Computed values

Q: What does PET-OMAD-S (machine-learned potential) give for In₂AlP₂As in I4/mmm?
A: The elastic stiffness constant C44 is 25.43 GPa, the ν (Hill average) is 0.298, the longitudinal sound speed in the polycrystalline material is 4.865 km/s, the isotropic aggregate VS is 2.609 km/s and the elastic Debye temperature θD is 322.0 K.

Task: estimate the PBEsol result for PbGe₂SSe₂ in Imm2.
Answer: calculated smallest direct gap 0.308 eV

Task: estimate the PBEsol result for Mg₄Ta₂Ni₃Pd₃ in P4/mmm.
Answer: formation energy per atom -0.34 eV per atom

Q: What does PBE+U give for SrNi₂F₈ in I422?
A: The mean atomic volume is 14.7 Å³/atom.

Task: estimate the r2SCAN result for PtCu₅Al₄ in P3m1 (remark: doubtful).
Answer: density of states within about 0.2 eV of the Fermi energy 0.367 states/eV per atom

Task: estimate the LDA result for MgZnO₂ in R3m.
Answer: mean atomic volume 11.5 Å³/atom

Q: What does MACE-MPA-0 (machine-learned potential) give for CrPt₄Cu₃ in I4/mmm?
A: The elastic stiffness constant C44 is 103.2 GPa, the ν (Hill average) is 0.317, the longitudinal sound speed in the polycrystalline material is 4.348 km/s, the isotropic aggregate VS is 2.251 km/s and the elastic Debye temperature θD is 311.1 K.

Task: estimate the HSE12s result for AsSb in Fm3̄m (remark: doubtful: it includes the strain energy of another functional's geometry).
Answer: energy relative to the C2/m phase 75.13 meV atom⁻¹

Task: estimate the PBEsol result for Si₃GeC₄ in Cm (Cm order with 42% unlike pairs).
Answer: mean atomic volume 10.7 Å³/atom

Q: What does BEEF-vdW give for Hf₂Si₃Ge in Amm2 (remark: doubtful: it includes the strain energy of another functional's geometry)?
A: The formation energy per atom is -0.48 eV per atom.

Q: What does r2SCAN give for Nb₃MoN₃ in Immm?
A: The density of states within about 0.2 eV of the Fermi energy is 0.329 states/eV per atom.

Task: estimate the PET-MAD-S 1.6 (machine-learned potential) result for monoclinic calcium dicarbide-III.
Answer: energy relative to the I4/mmm phase -14.60 meV atom⁻¹

Task: estimate the vdW-DF2 result for D023 Pd₃In (+0.5% biaxial strain in the (001) plane) (remark: doubtful: the average over energy may be far from the value at the Fermi level itself, and can even change the other way).
Answer: density of states within about 0.2 eV of the Fermi energy 0.352 states/eV per atom

Q: What does r²SCAN+SOC give for Nb₄TaC₅ in I4/m?
A: The mean atomic volume is 11.2 Å³/atom.

Task: estimate the r2SCAN result for Zr₄C₂PSe in P6̄m2 (on the lattice of Ti4C2PSe).
Answer: mean nearest-neighbour (NN) spacing 2.284 Å and avg. NN distance at the Zr site (3 neighbors) 2.207 Å

Q: What does PBEsol give for FeSbO4 in I41md?
A: The formation energy per atom is -1.41 eV per atom.

Task: estimate the r2SCAN result for Al₅PAs₂Sb₂ in I4̄m2.
Answer: bulk modulus K 69 GPa

Task: estimate the MN15-L result for HfPtS₃Te in P3m1 (+3% uniaxial strain along [0001]).
Answer: electron band mass 0.68 m0

Task: estimate the N12 result for Ni6CuGe in P-6m2 (remark: doubtful: it includes the strain energy of another functional's geometry).
Answer: formation energy per atom -0.20 eV per atom

Task: estimate the r2SCAN result for CaCuCl₄ in I4/mcm.
Answer: magnetic moment per atom 0.17 μB per atom

Q: What does PET-MAD-S 1.6 (machine-learned potential) give for Sr₅PbS₆ in P3̄1m?
A: The bulk modulus K is 51 GPa.

Task: estimate the HSE06 result for N-diniobium pentoxide (+3% biaxial strain in the (100) plane, other dimensions held).
Answer: calculated electronic band gap 3.10 eV
When unstrained Nb2O5 (U3O8 type) is measured, the band gap is 3.3 eV.

Q: What does HSE06+D3 give for Ga₃AlSe₂S₂ in P3m1?
A: The a-axis length is 3.666 Å, the c-axis lattice parameter is 16.22 Å, the ρ_calc is 4.032 g/cc, the mean nearest-neighbour (NN) spacing is 2.388 Å, the shortest Al–X distance (X in the first shell) is 2.331 Å and the longest Al–neighbour distance in the first coordination sphere is 2.497 Å.

Q: What does r²SCAN+rVV10 give for Nb₄Ni₃Rh in Pmmm?
A: The density of states within about 0.2 eV of the Fermi energy is 0.845 states/eV per atom.

Q: What does PBEsol+DMFT give for SrV₂MoO₈ in C2/m (-2.25% biaxial strain in the (010) plane, other dimensions held)?
A: The largest screened d-shell local moment in the paramagnetic phase is 1.390 Bohr magnetons and the largest equal-time local magnetic moment of any d shell is 1.958 Bohr magnetons.

Task: estimate the r2SCAN result for NiAuSn₈ in C222 (-1% biaxial strain in the (001) plane).
Answer: a-axis length 6.379 Å, lattice parameter b 11.44 Å, c-axis lattice parameter 6.508 Å, ρ_calc 8.426 g/cc, mean nearest-neighbour (NN) spacing 2.720 Å and shortest Sn–X distance (X in the first shell) 2.685 Å

Task: estimate the r2SCAN result for ZrScTi₂Ni₈In₄ in I4/mmm.
Answer: density of states within about 0.4 eV of the Fermi energy 0.690 states/eV per atom

Task: estimate the MACE-MPA-0 (machine-learned potential) result for CdB₂GeO₆ in R3̄.
Answer: mean atomic volume 10.1 Å³/atom

Task: estimate the r2SCAN result for MnNi3S4 in P-43m (on the lattice of ZnNi3S4).
Answer: density of states within about 0.2 eV of the Fermi energy 0.511 states/eV per atom

Q: What does BEEF-vdW give for Rh₄AuIn₃ in P4/mmm?
A: The density of states within about 0.2 eV of the Fermi energy is 0.553 states/eV per atom.

Task: estimate the Stillinger-Weber (force field) result for Zn₄Hg₃Se₃Te₄ in R3m.
Answer: Hill-averaged shear modulus GH 18.35 GPa, Young's modulus (Voigt–Reuss–Hill average) 49.47 GPa, elastic stiffness constant C11 77.71 GPa, elastic stiffness constant C12 41.61 GPa, elastic stiffness constant C13 40.59 GPa and elastic stiffness constant C33 87.26 GPa

Q: What does HSE06 give for Mg₂Sc₂Pd₃Pt₉ in I4/mmm?
A: The density of states within about 0.4 eV of the Fermi energy is 0.647 states/eV per atom.